First-principles data

scalar-relativistic r²SCAN gives a free pair of neutral selenium and cesium atoms (lowest-lying state found, taken as positive with the positive pole at Cs) a μ(R = 1.3 Å) of 0.77 D, a μ(R = 1.4 Å) of 1.21 D, a μ(R = 1.5 Å) of 1.72 D, a μ(R = 1.6 Å) of 2.29 D, a μ(R = 1.8 Å) of 1.55 D and a μ(R = 2 Å) of 3.58 D.
DD-PBE0 on HSE06 geometries predicts that a pair made of a C substitutional and a N substitutional (CSi–NSi) in silicon (Si) (charge 0, spin 1/2, about C3v symmetry, nucleus: N with 3 Si at 1.83 Å, part of the defect, 3.56 Å from the atom with the most spin) (remark: sensitive to the k-mesh) has a ¹⁴N nuclear quadrupole coupling constant of -3.24 MHz and a spin density integrated over the atom's Voronoi cell of 0.007 electrons.
r²SCAN with semicore states gives an O atom (bonded to 2 In, 1 Ga and 1 Zn at 1.89 to 2.35 Å) in non-crystalline In–Ga–Zn oxide with [In]:[Ga]:[Zn] = 2:1:1 (non-defective cell, melt-quench realization 6) (remark: such values missed their lab check; a learned potential made the glass) a C_Q (e²qQ/h) of ¹⁷O of -2.90 MHz.
LDA predicts that vacancy-compensated Zn-doped wurtzite AlN (Zn on 6.25% of cation sites, vacancies on 2.08% of N sites) (unstressed, disorder represented by a single Al<sub>45</sub>Zn<sub>3</sub>N<sub>47</sub> quasirandom cell) (remark: the same calculation in r2SCAN+rVV10 missed its lab check) has an ε<sub>∞</sub> perpendicular to c of 4.62 and an ion-clamped dielectric constant parallel to c of 4.92.
r²SCAN on HSE06 geometries predicts that Cl on C's site next to a vacancy of C in 4H-SiC [P63mc] (4H polytype, charge +2, spin 1/2, on the quasi-cubic site of C and the quasi-cubic site of C, about C1 symmetry, nucleus: Si with 4 C at 1.88 to 1.89 Å, 6.25 Å from the atom with the most spin) (remark: the isotropic part lacks core polarization) has a ²⁹Si Fermi contact term of -17.1 MHz and an anisotropic part b of the silicon-29 hyperfine interaction (where A∥ = a + 2b) of -2.50 MHz.
transition-state theory on rev-vdW-DF2//r²SCAN+rVV10 gives the reaction O-H* + Ru(EtCp)2 → O-Ru(EtCp)* + EtCpH (Ru(EtCp)2 = bis(ethylcyclopentadienyl)ruthenium) at a full inhibitor layer of (dimethylamino)trimethylsilane (bound by SiMe3(NMe2) + H* → SiC3H9* + C2H7N; 0.7 per nm²) on SiOCH, modeled as methylated amorphous SiO<sub>2</sub> with 2.8 Si-CH<sub>3</sub> and 1.4 OH per nm² (10 Pa gas pressure, 1.45 nm² cell) (remark: not checked against measurements; one patch of a glass that a learned potential made; the slab may have a lower form; with estimated vibrations) an Arrhenius activation energy E<sub>a</sub> with the adsorbed state as initial state, T = 250 °C of 2.34 eV, a log10[k(250 °C)/s⁻¹] for the adsorbed precursor state reacting of -9.4, a log10 of the back-reaction rate constant in s⁻¹ at 250 °C of 7.7, an activation energy from the local Arrhenius slope for gaseous product desorption at 250 °C of 1.31 eV, a log10 of the rate coefficient for desorption of the gaseous product in s⁻¹ at 250 °C of 6.6 and a log10 of the reaction probability per impingement at T = 250 °C of -23.4.
ωB97M-V//ωB97X-D3(BJ) gives the gas-phase reaction e + Ga(OAc)<sub>2</sub> → Ga(OAc) + OAc⁺ + 2e with rearrangement of the cation (remark: not checked against measurements) a thermodynamic energy threshold E<sub>thr</sub> at 0 K of 9.91 eV.
ωB97M-V/SMD//B3LYP-D4 predicts that the first transition state in the aqueous cleavage of the Si-O bond of SiH3-OH by HF with H3O⁺ (3 further explicit waters, etchant at 1 mol/L, its parts already together, associative path; at this point: Si-F forms and 3 H transfers) has a Si–O(leaving group) Wiberg bond index of 0.56, a q<sub>IAO</sub>(central Si) of 1.02 e, an IAO atomic charge on the departing O atom of -0.83 e and a Wiberg bond index of the forming Si–F bond of 0.21.
LAK + Landauer transport predicts that the fcc Cu(111) / fluorite AuAl2(110) junction (stack given from the bottom upwards, 14:3 matched surface cells, coherency strain up to 1.5%, azimuthal misorientation 4° between successive crystals' close-packed rows) (remark: the same calculation in r2SCAN missed its lab check on sharp joins of pure metals; an idealized interface) has a Sharvin-corrected specific resistance of 0.659 fΩ m², an average probability that an electron coming from the lower Cu is reflected of 50.6 %, a mean backscattering probability for electrons from the upper AuAl<sub>2</sub> of 22.2 % and a Landauer conductance per unit area of 0.5522 ×10¹⁵ S/m².
r²SCAN+rVV10 predicts that the reaction Si-N + H2O → Si-OH + H-N of one molecule with one Si-N bond in a-Si<sub>2</sub>N<sub>2</sub>O (a single typical 1.75 Å bond between the attacked Si (bound to 4 N) and the leaving N (bound to 3 Si, angles to the bond 90° and 151°)) (remark: a learned potential made the glass) has a ΔZPE‡ relative to the separated gas molecule and glass host of 0.09 eV and a zero-point contribution to the energy of reaction (referenced to the isolated molecule and pristine glass) of 0.16 eV.
r²SCAN+rVV10 predicts that a slab model of the tetragonal HfO<sub>2</sub> (101) surface (P42/nmc, free-standing, 6 cation layers) (indexed on a 3.6 × 3.6 × 5.2 Å cell, bare, doped with 1 Y for Hf and 1 interstitial H per 45 Å² cell, dopants in the second cation layer) (remark: not checked against measurements; the doped film is only metastable) has a mean effective coordination number (ECoN) of Y of 7.8, an average bond length around yttrium of 2.345 Å, an average Bader charge of Y of 2.26 e, a minimum separation d<sub>min</sub> between yttrium and hydrogen atoms of 2.71 Å and an avg. bond-vector change (far from dopants) of 0.02 Å.
r²SCAN with HSE06 band edges gives a La-for-Ga substitution (LaGa) in alpha-gallium oxide [No. 167] (growth conditions chosen to minimise the dopant's formation energy, chemical potentials of -4.66 eV (La) and -0.17 eV (Ga) referenced to the elements) (remark: not checked against measurements) a defect formation energy ΔH<sub>D</sub>,q (q = +2, E<sub>F</sub> = E<sub>V</sub>) of 2.12 eV, a defect formation energy ΔH<sub>D</sub>,q (q = 0, E<sub>F</sub> = E<sub>V</sub>) of 2.95 eV and a formation energy (E<sub>F</sub> = E<sub>g</sub>/2) of 2.95 eV.
ωB97M-V//ωB97X-D3(BJ) gives cleavage of the CH<sub>2</sub>FCH–H bond in gas-phase CH<sub>2</sub>FCH<sub>2</sub> (parent molecule: 2-fluoroethyl radical) (remark: not checked against measurements; a ground state's spin is unsure) a dissociation energy at 0 K of 4.64 eV.
LC-ωPBE-D3(BJ)/SMD//B3LYP-D4 predicts that the SiH-NH + F⁻ reaction (aq, Si–N cleavage, corner site of the Si<sub>4</sub>(NH)<sub>6</sub> cage model of silicon nitride, other corners bearing H) (3 additional explicit water molecules, 1 M etchant, associative mechanism) (remark: this method missed its lab check) has a G(reactant complex) − G(separated reactants) at 25 °C of 30.3 kJ mol⁻¹, an activation free energy from the separated reactants to the first transition state (Si–F bond formation) at 25 °C of 53.7 kJ mol⁻¹, a Gibbs free energy of the first intermediate (adduct) relative to the separated reactants at 25 °C of 35.4 kJ mol⁻¹, a Gibbs free energy of the second transition state (H transfer) relative to the separated reactants at 25 °C of 48.3 kJ mol⁻¹, a Gibbs free energy of the second intermediate (adduct) relative to the separated reactants at 25 °C of 39.6 kJ mol⁻¹ and a ΔG of the product complex vs. separated reactants (25 °C) of -43.7 kJ mol⁻¹.
optB88-vdW//rev-vdW-DF2 gives the reaction 8/3 CoAl(s) + Co(CO)4(g) → 4/3 Al2O3(s) + 11/3 Co(s) + 4 C(s) (remark: this method missed its lab check, putting depositions too far uphill) a ΔE<sub>elec</sub> of reaction of -13.79 eV, a Gibbs free energy of reaction at 200 °C and 1 bar partial pressure of each gas of -11.92 eV, a Gibbs free energy of reaction at 300 °C and 1 bar partial pressure of each gas of -11.55 eV and a Gibbs free energy of reaction at 400 °C and 1 bar partial pressure of each gas of -11.17 eV.
r2SCAN predicts that Si on Cu's site in CuAl2 [I4/mcm] (remark: not checked against measurements) has a defect formation energy of dissolved Si, chemical potentials fixed by bulk Si and bulk Cu of 0.95 eV.
LAK + Boltzmann transport predicts that W(110) (A2, bcc) with a thin melt-quenched TiN cap (layer areal density 44 atoms/nm², average of 2 samples, 114 Å² in-plane cell) (remark: the same calculation in r2SCAN missed its lab check; a learned potential made the layer; so thin a layer can crystallize, which makes the result depend on the cell) has a drift-momentum loss fraction 1 − p on electron scattering (specular = 0) of 0.637, a Δρ·d per surface, thick-film limit, averaged over current directions of 10.40 μΩ cm nm, an excess resistivity × film thickness per surface, thick-film limit, for current flow along [001] of 14.09 μΩ cm nm and an excess resistivity × film thickness per surface, thick-film limit, for current flow along [1-10] of 6.70 μΩ cm nm.
r²SCAN+rVV10 gives a slab model of the tetragonal ZrO<sub>2</sub> (110) surface (P42/nmc, free-standing, 6 cation layers) (orientation given for a 3.6 × 3.6 × 5.2 Å bulk cell, each surface carrying 2 adsorbed HF per 26 Å²) (remark: not checked against measurements; sensitive to the arrangement of H) an absolute difference in E<sub>vac</sub> between the top and bottom surfaces of 0.00 eV and an ionisation potential shift relative to the clean slab (measured from the bulk valence band maximum, averaged over the two faces) of -0.51 eV.
LAK on r²SCAN geometries predicts that an In atom (neighbours O at 2.05, 2.11, 2.16 and 2.28 Å; H at 1.88 Å; nearest metal In at 3.10 Å; 1.88 Å from the defect) at an O vacancy holding one H (charge +1; as H on metal; the missing O was bonded to 4 In; nearest metals In at 2.2 Å, In at 2.2 Å, In at 2.4 Å, In at 2.6 Å and In at 3.6 Å) in amorphous In<sub>2</sub>O<sub>3</sub> (remark: such values missed their lab check, which had only other elements; a learned potential made the glass; includes a lasting rearrangement of the glass) has a ¹¹⁵In C_Q of -191 MHz and an EFG tensor asymmetry of 0.49.
scalar-relativistic ωB97M-V gives a free pair of neutral scandium and technetium atoms (lowest-energy electronic solution found, vs. two non-interacting atoms) (remark: not checked against measurements) a V(r = 0.6 Å) of 890.1 eV, a V(r = 0.7 Å) of 523.4 eV, a V(r = 0.8 Å) of 301.1 eV, a V(r = 0.9 Å) of 175.4 eV, a V(r = 1 Å) of 104.2 eV and a V(r = 1.1 Å) of 62.26 eV.
ωB97X-D3(BJ) predicts that gaseous CrF2⁺ (quartet, cation of: chromium difluoride) has an E<sub>ZPE</sub> of 0.117 eV.
r2SCAN gives the antipolar Pbca phase of HfO<sub>2</sub> with 6.25% C substitution on the cation sublattice (unstressed, disorder represented by a single Hf<sub>30</sub>C<sub>2</sub>O<sub>64</sub> quasirandom cell) (remark: not checked against measurements) an energy relative to the polar orthorhombic Pca2_1 phase of -6.5 meV per formula unit.
ωB97X-D3(BJ) gives a reaction intermediate of Ni(CH<sub>2</sub>CHCH<sub>2</sub>)<sub>2</sub> + SiH<sub>2</sub>Cl<sub>2</sub> → Ni(CH<sub>2</sub>CHCH<sub>2</sub>)Cl + SiH<sub>2</sub>ClCH<sub>2</sub>CHCH<sub>2</sub> (ligand exchange, gas phase) (singlet, whose only reacting bonds are the old Ni-C and the new Ni-Cl and the new Si-C, off the path) an interatomic distance R(Ni-C) for the bond cleaved during the reaction of 2.02 Å, a nickel-carbon bond order from Mayer analysis for the bond that the reaction breaks of 1.17, an interatomic distance R(Si-Cl) for the bond cleaved during the reaction of 2.58 Å, a silicon-chlorine bond order from Mayer analysis for the bond that the reaction breaks of 0.34, a nickel–chlorine distance for the bond that the reaction forms of 2.23 Å and a MBO of the Ni–Cl bond that forms in the reaction of 0.68.
ωB97M-V/SMD//B3LYP-D4 gives HF-mediated Ge–O cleavage of Ge(OH)<sub>2</sub>F-OSiH<sub>3</sub> in water (cluster model for the oxide of SiGe) (3 additional explicit water molecules, 1 M etchant, associative mechanism) (remark: this method missed its lab check) an overall free-energy barrier ΔG‡ (25 °C, largest climb from the reactants or any earlier minimum) of 28.2 kJ mol⁻¹, a log10 of the Eyring rate constant per bond (s⁻¹) at 25 °C and 1 M etchant of 7.9 and a log10 k<sub>Eyring</sub> (second order, per bond, k in L mol⁻¹ s⁻¹, dilute limit, 25 °C) of 8.1.